transition-state theory on PBEsol gives a single Mo atom adsorbed at the B step edge (triangular microfacet) of Rh(111) (remark: the same calculation in r2SCAN+rVV10 missed its lab check on barriers; the adatom is metastable, as it's lower once it enters or rearranges the surface) a rate per path of hopping along the step's foot (25 °C) of 680 s⁻¹, a rate per path of hopping along the step's foot (100 °C) of 52000 s⁻¹, a rate per path of hopping along the step's foot (250 °C) of 7.3e+06 s⁻¹ and a rate per path of hopping along the step's foot (400 °C) of 1.1e+08 s⁻¹.
transition-state theory on RPBE with r2SCAN+rVV10's prefactor predicts that a single Ru adatom at a close-packed step of Mo(110) (remark: the same calculation in r2SCAN+rVV10 missed its lab check on barriers) has a rate per path of hopping along the step's foot (25 °C) of 410 s⁻¹, a rate per path of hopping along the step's foot (100 °C) of 38000 s⁻¹, a rate per path of hopping along the step's foot (250 °C) of 6.6e+06 s⁻¹ and a rate per path of hopping along the step's foot (400 °C) of 1.2e+08 s⁻¹.
transition-state theory on r2SCAN+rVV10 predicts that a single Cu adatom at an A step (with a square microfacet), with Mg in every second site of its edge, of Cu(111) (remark: this method missed its lab check on barriers; the adatom is metastable, as it's lower once it enters or rearranges the surface; the added element's arrangement is assumed) has a rate per path of hopping along the step's foot (25 °C) of 330000 s⁻¹, a rate per path of hopping along the step's foot (100 °C) of 8.3e+06 s⁻¹, a rate per path of hopping along the step's foot (250 °C) of 3.3e+08 s⁻¹ and a rate per path of hopping along the step's foot (400 °C) of 2.5e+09 s⁻¹.